rev-vdW-DF2 predicts that a nanosheet of CrGaS2Br2 (space group Pmm2, no. 25) (1-layer-thick film) has a formation energy of -0.80 eV/atom.